First-principles data

MACE-MPA-0 (machine-learned potential) predicts that a Fe2CoNi3(11-20) slab (space group P-3m1) (film 4.9 angstroms in thickness) has a surface energy of 2.41 J/m². SevenNet-0 (machine-learned potential) gives a MgZn2SSe2(100) slab (space group I-4m2) (film 9.9 angstroms in thickness) a surface energy of 0.41 J/m². r2SCAN+SOC gives a Rh2Zn4GeSi(11-20) slab (space group P-6m2) (film 4.1 angstroms in thickness) (remark: doubtful: it includes the strain energy of another functional's geometry) a surface energy of 1.39 J/m². PET-OMat-S (machine-learned potential) gives a Ta6Fe7(10-11) slab (space group R-3m) (film 8.2 angstroms in thickness) a surface energy of 2.87 J/m². EAM (force field) gives a Pt8Pd(110) slab (space group I4/mmm) (film 11.7 angstroms in thickness) a surface energy of 2.33 J/m². PET-OMat-S (machine-learned potential) gives the (100) surface of Y2ZrP3 (space group I4/mmm) (9.7 Å film) a surface energy of 1.37 J/m². GGA-PBEsol predicts that a V5Al3(100) slab (space group I4/mmm) (film 9.1 angstroms in thickness) has a surface energy of 2.16 J/m². r²SCAN predicts that a Ti3MoCu2(110) slab (space group P4/mmm) (film 8.9 angstroms in thickness) has a surface energy of 2.08 J/m². r²SCAN gives a SrZrPd2(110) slab (space group P4/mmm) (film 4.8 angstroms in thickness) a surface energy of 0.88 J/m². r²SCAN predicts that a Cu3SbTe4(100) slab (space group I-42m) (film 12.1 angstroms in thickness) has a surface energy of 0.46 J/m². GGA-PBEsol gives a Sc5Co2In4(100) slab (space group Pbam) (film 3.7 angstroms in thickness) a surface energy of 1.35 J/m². GGA-PBEsol predicts that a Pd2Au2Bi(100) slab (space group P4/mbm) (film 10.8 angstroms in thickness) has a surface energy of 1.16 J/m². HSE predicts that a Fe3Pt2Ni5(110) slab (space group P4/mmm) (film 3.7 angstroms in thickness) (remark: doubtful: it includes the strain energy of another functional's geometry) has a surface energy of 1.87 J/m². r²SCAN predicts that the (001) surface of RuBiO4 (space group P21/c) (7.3 Å film) has a surface energy of 0.64 J/m². SevenNet-l3i5 (machine-learned potential) predicts that the (100) surface of ZnSeF (space group C2) (6.8 Å film) has a surface energy of 0.09 J/m². LDA gives a Ba2NF(10-10) slab (space group R-3m) (film 8.0 angstroms in thickness) (remark: doubtful: it includes the strain energy of another functional's geometry) a surface energy of 1.05 J/m². HSE predicts that a SrMnZrN3(010) slab (space group P21/m) (film 9.9 angstroms in thickness) (remark: doubtful: it includes the strain energy of another functional's geometry) has a surface energy of 1.45 J/m². LDA predicts that the (001) surface of LiCaAs (space group Pnma) (3.9 Å film) (remark: doubtful: it includes the strain energy of another functional's geometry) has a surface energy of 0.80 J/m². HSE gives a LaNiCuSi2(100) slab (space group I-4m2) (film 4.1 angstroms in thickness) (remark: doubtful: it includes the strain energy of another functional's geometry) a surface energy of 1.51 J/m². GGA-PBEsol gives a K3NiO2(100) slab (space group P42/mnm) (film 12.0 angstroms in thickness) a surface energy of 0.52 J/m². SevenNet-l3i5 (machine-learned potential) gives an Au4ZnGe(010) slab (space group Fddd) (film 11.3 angstroms in thickness) a surface energy of 0.69 J/m². LDA+U gives a MnNiF6(11-20) slab (space group R-3) (film 9.9 angstroms in thickness) (remark: doubtful: it includes the strain energy of another functional's geometry) a surface energy of 1.32 J/m². r2SCAN+SOC gives a Ti2PtCuAl2(11-20) slab (space group P-6m2) (film 4.3 angstroms in thickness) (remark: doubtful: it includes the strain energy of another functional's geometry) a surface energy of 1.87 J/m². r²SCAN predicts that the (110) surface of rock-salt GaTe (space group Fm-3m) (4.1 Å film) has a surface energy of 0.23 J/m². PET-OMat-S (machine-learned potential) predicts that a Eu2CN2Cl2(100) slab (space group C2/m) (film 9.4 angstroms in thickness) has a surface energy of 0.57 J/m². SOGGA gives an YbPt3(111) slab (space group Pm-3m) (film 7.0 angstroms in thickness) (remark: doubtful: it includes the strain energy of another functional's geometry) a surface energy of 1.81 J/m². HISS predicts that a Tl2HgSiTe4(001) slab (space group I-42m) (film 14.0 angstroms in thickness) (remark: doubtful: it includes the strain energy of another functional's geometry) has a surface energy of 0.68 J/m². SOGGA gives the (010) surface of η-AuSn4 (space group Ccce) (5.9 Å film) (remark: doubtful: it includes the strain energy of another functional's geometry) a surface energy of 0.44 J/m². HSE predicts that an Y2ZnSn(010) slab (space group P21/m) (film 8.4 angstroms in thickness) (remark: doubtful: it includes the strain energy of another functional's geometry) has a surface energy of 1.13 J/m². r²SCAN gives the (10-10) surface of ScZr2Zn6 (space group P6/mmm) (12.8 Å film) a surface energy of 1.83 J/m². HSE predicts that a SrMg2As2(10-11) slab (space group P-3m1) (film 10.1 angstroms in thickness) has a surface energy of 0.52 J/m². GGA-PBEsol predicts that the (11-20) surface of CaY2Te3 (space group P-3m1) (10.9 Å film) has a surface energy of 0.79 J/m².